DFT results

formula & symmetry & system & method & r2SCAN-calculated critical temperature for superconductivity at a hole doping level of 0.1 per atom [K] & r2SCAN-based critical temperature for superconductivity in anisotropic theory under p-type doping of 0.1 holes per atom [K] & r2SCAN electron-phonon coupling constant λ at a doping of 0.1 holes per atom & logarithmic average phonon frequency ω$_{log}$ at 0.1 holes per atom in r2SCAN [meV] \\
\hline
MgZrN$_{2}$ & R$\bar{3}$m & carriers: holes, per-atom: 0.1 & DFT-r2SCAN & 0.0 & 0.1 & 0.27 & 37.4 \\
CsNaPdP$_{2}$ & Cmcm & carriers: holes, per-atom: 0.1 & DFT-r2SCAN & 7.6 & 8.2 & 0.94 & 10.6 \\
Na$_{2}$Sn$_{2}$S$_{3}$ & Cm & carriers: holes, per-atom: 0.1 & DFT-r2SCAN & 5.6 & 5.8 & 1.12 & 6.0 \\
NbRuSb half-Heusler & - & carriers: holes, per-atom: 0.1 & DFT-r2SCAN & 0.0 & 0.0 & 0.27 & 20.0 \\
BeCdAs4 & F222 & carriers: holes, per-atom: 0.1 & DFT-r2SCAN & 20.2 & 20.4 & 1.80 & 10.9 \\
MgGaSiAs$_{3}$ & Cc & carriers: holes, per-atom: 0.1 & DFT-r2SCAN & 5.9 & 6.3 & 0.78 & 12.7 \\
TlAgTe & Pnma & carriers: holes, per-atom: 0.1 & DFT-r2SCAN & 0.6 & 0.6 & 0.49 & 4.9 \\
AlSb & Cm & carriers: holes, per-atom: 0.1 & DFT-r2SCAN & 3.8 & 4.0 & 0.71 & 10.6 \\
Ca2TeSe & R-3m & carriers: holes, per-atom: 0.1 & DFT-r2SCAN & 0.0 & 0.0 & 0.28 & 8.5 \\
NdN & Fm-3m & carriers: holes, per-atom: 0.1 & DFT-r2SCAN & 3.5 & 5.7 & 0.52 & 23.4 \\
cubic BAs & - & carriers: holes, per-atom: 0.1 & DFT-r2SCAN & 0.9 & 0.9 & 0.36 & 48.3 \\
B$_{2}$AsP & R3m & carriers: holes, per-atom: 0.1 & DFT-r2SCAN & 1.9 & 1.9 & 0.40 & 50.2 \\